Computed values

Within PBEsol, A15 Cr3Ru is found to have a density of states within about 0.2 eV of the Fermi energy of 1.431 states/eV per atom, a GH of 113.5 GPa, a Young's modulus (Voigt–Reuss–Hill average) of 301.3 GPa, a C11 of 473.2 GPa, a C12 of 198.5 GPa and a C44 of 99.91 GPa. Within rev-vdW-DF2, ZrNbSnS6 (P3m1) is found to have a density of states within about 0.2 eV of the Fermi energy of 0.308 states/eV per atom. Within PBEsol, Cu3CS4 (I-42m) (-0.5% uniaxial strain along [001]) (remark: doubtful: the average over energy may be far from the value at the Fermi level itself, and can even change the other way) is found to have a density of states within about 0.2 eV of the Fermi energy of 0.615 states/eV per atom. alpha-tungsten monocarbide was studied in MN15-L, where its density of states within about 0.2 eV of the Fermi energy equals 0.128 states/eV per atom. Within HSE06, CaVCrB6 (Imm2) is found to have a density of states within about 0.2 eV of the Fermi energy of 0.288 states/eV per atom. Within HSE06, Nb8Rh (Fmmm) is found to have a density of states within about 0.2 eV of the Fermi energy of 0.768 states/eV per atom. MnP-type ruthenium monophosphide was studied in vdW-DF3-opt2, where its density of states within about 0.2 eV of the Fermi energy equals 0.559 states/eV per atom. Mn4IrPdNi2 (Cmmm) (at 10 GPa) was studied in SCAN+rVV10, where its density of states within about 0.2 eV of the Fermi energy equals 0.874 states/eV per atom, its spin polarization near the Fermi level equals 18.05 % and its largest on-site spin moment equals 3.213 μB.